First-principles data

Ga2AlP3 (I-4m2, #119), -2.4% (001) biaxial strain, out-of-plane dimension fixed | GGA-PBE | mean NN distance: 2.345 Å | shortest P–neighbor distance in the first coordination shell: 2.344 Å | first-shell P bond distance (max.): 2.348 Å
WP (P-6m2, #187), fixed NbP cell | GGA-PBEsol | mean NN distance: 2.523 Å | mean bond length between the W site and its 6 nearest neighbours: 2.523 Å
In2PAs (R3m, #160), fixed In2PSb cell | GGA-PBEsol | mean NN distance: 2.657 Å | mean bond length between the As site and its 4 nearest neighbours: 2.704 Å
Sr5Sb3O12 (P-1, #2), +1.6% uniaxial deformation along [010], cell otherwise fixed | GGA-PBE | mean NN distance: 2.158 Å | shortest Sr–neighbor distance in the first coordination shell: 2.392 Å | first-shell Sr bond distance (max.): 3.112 Å
MnFePtNi9 (P4mm), -2.4% biaxial strain in the (110) plane, other dimensions held | GGA-PBEsol | mean NN distance: 2.421 Å | shortest Fe–neighbor distance in the first coordination shell: 2.407 Å | first-shell Fe bond distance (max.): 2.499 Å
Ce3Sn (Pm-3m, #221), fixed La3Sn cell | GGA-PBE | mean NN distance: 3.571 Å | mean bond length between the Ce site and its 12 nearest neighbours: 3.571 Å
LaIr2Si2 (P4/nmm, #129), +2% uniaxial deformation along [001], cell otherwise fixed | GGA-PBEsol | mean NN distance: 2.596 Å | shortest La–neighbor distance in the first coordination shell: 3.181 Å | first-shell La bond distance (max.): 3.327 Å
KInTe2 (I4/mcm), on the lattice of TlInTe2 | GGA-PBEsol | mean NN distance: 2.999 Å | mean bond length between the K site and its 10 nearest neighbours: 3.558 Å
In2Al2PBi3 (Pmm2, #25), +2.25% [001]/[100] shear strain | GGA-PBEsol | mean NN distance: 2.616 Å | shortest Bi–neighbor distance in the first coordination shell: 2.724 Å | first-shell Bi bond distance (max.): 2.881 Å
SrHfSb2Se2 (P4mm, #99), fixed SrHfSb2Te2 cell | GGA-PBE | mean NN distance: 2.939 Å | first-shell ⟨d⟩ at the Se site: 3.420 Å
TaW2MoS8 (P-6m2, #187), +1% (0001) biaxial strain, out-of-plane dimension fixed | PBE+D3(BJ) | mean NN distance: 2.427 Å | shortest W–neighbor distance in the first coordination shell: 2.421 Å | first-shell W bond distance (max.): 2.422 Å
NbWMo2S8 (Imm2, #44), +1% (010) biaxial strain, out-of-plane dimension fixed | r2SCAN+D3(BJ) | mean NN distance: 2.416 Å | shortest S–neighbor distance in the first coordination shell: 2.404 Å | first-shell S bond distance (max.): 2.467 Å